DFT (PBEsol) run on dimanganese phosphide (Mn2P) in P63/mmc, No. 194 (remark: doubtful: it relaxed to a cell whose proportions differ from the given one's by over 8%) finished: elastic tensor component C33 = 468.2 GPa, elastic tensor component C44 = 157.9 GPa, Hill-averaged Poisson ratio = 0.283, longitudinal wave velocity of the polycrystalline aggregate = 7.418 km/s, polycrystalline transverse sound velocity = 4.083 km/s, Debye temperature (elastic) = 611.3 K
mBJ run on Al6MoO12 in R-3 (remark: doubtful) finished: mh* (harmonic average over directions) = 3.378 m_e
PBEsol+SOC run on manganese telluride (MnTe) in F-43m, No. 216, +1.5% biaxial strain in the (111) plane finished: calculated bandgap energy = 0.00 eV [expt.: MnTe (zincblende, F-43m): band gap = 3.2 eV (film, s-p bandgap, MBE epilayer, optical reflectance)]
rev-vdW-DF2 run on BiRuO3 in Pm-3m, No. 221 finished: calculated bandgap energy = 0.00 eV
PET-OMat-S (machine-learned potential) run on Pb3CdSeTe3 in Cm, No. 8 finished: minimum optical phonon frequency ω_min at the Γ point (imaginary modes negative) = 37.80 cm⁻¹
DFT (r2SCAN) run on Cs4BiPO5 in Cm, No. 8 finished: calculated bandgap energy = 2.08 eV
DFT (r2SCAN) run on rhombohedral S in R-3, +2.25% biaxial strain in the (0001) plane finished: mh* (harmonic average over directions) = 2.804 m_e
PBEsol+SOC run on WRu2Zn in P4/mmm, No. 123 finished: average DOS within approximately ±0.2 eV of the Fermi level = 0.535 states/eV per atom
DFT (PBEsol) run on La4SbP2S in P2/m, No. 10 finished: V/N = 27.9 A^3/atom
DFT (PBEsol) run on BaLa5Te8 in I-4, No. 82 finished: heat of formation = -1.65 eV atom⁻¹
DFT (PBEsol) run on UNiC2 in P4/nmm, No. 129 finished: V/N = 10.8 A^3/atom
DFT (LDA) run on HfNiAl in P-62m, No. 189 finished: average DOS within approximately ±0.2 eV of the Fermi level = 0.420 states/eV per atom
hybrid DFT (HSE06) run on In3GaAs3Bi in P4/mmm, No. 123 finished: calculated bandgap energy = 0.00 eV
WC run on LiAg2PCl6 in R3, No. 146 finished: calculated bandgap energy = 2.83 eV
DSH run on C6H22Cl4N2Sn in P-1, No. 2 finished: calculated bandgap energy = 7.70 eV
r2SCAN+D3(BJ) run on Hf2TiS5Se in P3m1, No. 156 finished: optical absorption threshold at 10 per micron = 1.788 eV, R(589 nm) = 39.80 %, RI at 589 nm = 4.025, extinction coefficient at 589 nm = 1.221, RI at 193 nm = 2.061, extinction coefficient at 193 nm = 1.659